Compound	Symmetry	Case	Functional	Remark	Result	observed
Sn4Ta4TeSe3	I4mm	-1% biaxial strain in the (001) plane	rev-vdW-DF2	-	density of states N(E) averaged over approximately E_F ± 0.4 eV 0.445 states/eV per atom	-
Fe5B2Si	I4/mcm	-	MS-B86bl	doubtful: it includes the strain energy of another functional's geometry	ΔE_f -0.32 eV per atom	-
Ti3VCrN5	R3m	+1% biaxial strain parallel to (0001)	HSE06	doubtful: the cell isn't fully relaxed	density of states N(E) averaged over approximately E_F ± 0.2 eV 0.210 states/eV per atom; spin polarization near the Fermi level -31.02 %; maximum spin magnetic moment on a single atom 2.533 μB; strain energy E_s 3.552 meV atom⁻¹; average in-plane stress (tensile positive) 5.948 GPa	-
LaCuO3	Pm-3m	-	PBEsol+DMFT	-	largest paramagnetic-state d-shell local moment at long times 0.093 μB; largest instantaneous d-shell moment m_inst 0.939 μB; mass enhancement factor 1.291	-
Sr3N2	P-3m1	-	r2SCAN	-	density of states N(E) averaged over approximately E_F ± 0.2 eV 0.852 states/eV per atom	-
Ta4SeS11	Pm	+1% biaxial strain parallel to (010)	HSE06+D3(BJ)	-	calculated band gap 0.37 eV	-
Rb2CaSe2O8	R-3m	on the lattice of Rb2PbSe2O8	r2SCAN	doubtful	harmonic average of the effective mass of holes over crystal directions 7.208 mₑ	-
Ta3Ni2	I4/mmm	-	MACE-MPA-0 (machine-learned potential)	without LO-TO splitting	highest Γ-point phonon frequency 161 cm⁻¹	-
CrMo3C2N2	P3m1	-	MACE-MPA-0 (machine-learned potential)	without LO-TO splitting	highest Γ-point phonon frequency 661 cm⁻¹	-
PtAg3	I4/mmm	constrained to the PtZn3 lattice	r2SCAN	-	compression modulus 334 GPa	-
Ga3Al5N8	P1	50% unlike-species pairs, P1 ordering	LDA	doubtful: it includes the strain energy of another functional's geometry	ΔE_f -1.41 eV per atom	-
Ti2Nb2NiAl7	Imm2	-	PET-OMat-S (machine-learned potential)	-	ΔE_f -0.40 eV per atom	-
IrAsTe	Pca21	-2.25% uniaxial strain along [010], other dimensions held	r2SCANh	-	calculated band gap 1.48 eV	-
CdTiCl6	R-3	-	HSE06	doubtful: it includes the strain energy of another functional's geometry	ΔE_f -1.42 eV per atom	-
Ba5P2OSe	P4/mmm	-	revTPSS	-	harmonic average of the effective mass of holes over crystal directions 0.336 mₑ	-
ScPtAu2	P4/mmm	-	HSE06	-	calculated band gap 0.00 eV	-
Sr4TlV3O12	I4/mmm	-	r2SCAN	-	net spin moment 0.10 μB per atom	-
VMnCo6	P-6m2	-	WC	doubtful: it includes the strain energy of another functional's geometry	ΔE_f -0.10 eV per atom	-
HgAlNO	Pmma	-	r2SCAN	-	calculated band gap 2.28 eV	-
VCo	Pm-3m	uniaxially strained by +3% along [111], zero transverse strain	HSE03	-	net spin moment 1.01 μB per atom	-
alpha-NbO2	-	-	HSE06	-	lattice parameter along the a axis 13.71 Å; c-axis lattice parameter 5.937 Å; ρ 5.946 g/cc; nearest-neighbor distance averaged over all atoms 1.947 Å; minimum distance from Nb to its nearest neighbors 1.913 Å; d_max from Nb to its first coordination shell 2.164 Å	a = 13.71, c = 5.985 Å (tetragonal, superstructure cell of rutile type), density = 5.9 g/cm³ (single crystal, 293 K)
KHg4Bi3	P4/mmm	-4.5% biaxial strain in the (001) plane	PBEsol	-	strain energy E_s 14.80 meV atom⁻¹; average in-plane stress (tensile positive) -1.148 GPa	-
Cu2In3Au2	C2/m	-	PET-MAD-S 1.6 (machine-learned potential)	-	ΔE_f -0.06 eV per atom	-
B1 AlN	-	uniaxially strained by -0.75% along [001]	WC	-	harmonic average of the effective mass of holes over crystal directions 0.629 mₑ	-